DFT results

Q: What does SevenNet-0 (machine-learned potential) give for CuGeF₆ (P1̄, triclinic) (-1% biaxial strain in the (001) plane)?
A: The energy relative to the unstrained cell is 0.283 meV/atom and the mean in-plane stress, positive in tension is -0.368 GPa.

Q: What does LDA give for Cd₂HgZnSe₃S (Pmm2, orthorhombic) (+2.4% biaxial strain in the (001) plane, other dimensions held)?
A: The energy relative to the unstrained cell is 10.93 meV/atom and the mean in-plane stress, positive in tension is 2.810 GPa.

Q: What does GGA-PBEsol give for MgZnO₂ (Pmmn, orthorhombic) (+1.5% biaxial strain in the (100) plane, other dimensions held)?
A: The energy relative to the unstrained cell is 4.457 meV/atom and the mean in-plane stress, positive in tension is 5.789 GPa.

Task: estimate the GGA-PBEsol result for zincblende zinc monosulfide (+3% uniaxial strain along [110]).
Answer: energy relative to the unstrained cell 4.769 meV/atom and uniaxial stress, positive in tension 2.730 GPa